Computed values

Calculations on CaCuAl in P-62m with AM05 (remark: doubtful: it includes the strain energy of another functional's geometry) yield an enthalpy of formation of -0.2 eV atom⁻¹. Calculations on SrSnV2O8 in P-3m1 (-3% (11-20) biaxial strain) with DFT-PBEsol yield a lowest optical phonon frequency at Γ (imaginary shown as negative) of -66.35 cm^-1, an average ε_∞ of 3.750 and an orientationally averaged refractive index in the long-wavelength limit of 1.937. With DFT (LDA), we obtain for HfZrO in P3m1 an average DOS within approximately ±0.2 eV of the Fermi level of 0.294 states/eV per atom and an average Fermi velocity of 5.189 10⁵ m/s. Calculations on PbZn4Se2Te3 in R3m with PBEsol+D3(BJ) (remark: doubtful: the result may owe much to the strain of another method's geometry) yield a calculated energy band gap of 0.5 eV. With WC, we obtain for KNa2AuSe2 in Pnnm (remark: doubtful: it relaxed to a cell whose proportions differ from the given one's by over 8%) a volume of 26 Å^3/atom. With PET-OMat-S (machine-learned potential), we obtain for LaRhNiGa2 in I-4m2 an elastic stiffness coefficient c44 of 42.70 GPa, a Poisson's ratio (Hill) of 0.355, a longitudinal sound velocity v_l (polycrystalline) of 4.178 km/s, a shear sound speed (polycrystalline) of 1.981 km/s and an elastic-constant Debye temperature T_D of 250.8 K. Calculations on Zr3Ge3Ta2C2 in Fmmm with OFR2 (remark: doubtful: the cell and its end members may not have kept one structure) yield an energy of mixing ΔE_mix (reference states: Zr3TaC and Ge3TaC, both in space group Pm-3m) of -111.1 meV per atom. Calculations on Pb3Hg2ZnS6 in P3m1 with r2SCAN+SOC yield an enthalpy of formation of -0.4 eV atom⁻¹. Calculations on Zr2AlSi2 in Immm with DFT-HSE06 yield a volume of 17 Å^3/atom. Calculations on NiAgAl4 in P4/mmm with MACE-MPA-0 (machine-learned potential) yield a Hill shear modulus of 41.11 GPa, a modulus of elasticity (Hill average) of 107.6 GPa, an elastic stiffness coefficient c11 of 140.9 GPa, an elastic stiffness coefficient c12 of 61.92 GPa, an elastic stiffness coefficient c13 of 74.80 GPa and an elastic stiffness coefficient c33 of 139.2 GPa. With DFT-PBEsol, we obtain for MgIr3 in Imm2 (at a pressure of 6 GPa) a volume of 14 Å^3/atom. Calculations on Ca6SnO8 in Fm-3m with PET-OMAD-S (machine-learned potential) yield a longitudinal sound velocity v_l (polycrystalline) of 7.154 km/s, a shear sound speed (polycrystalline) of 4.228 km/s and an elastic-constant Debye temperature T_D of 576.2 K.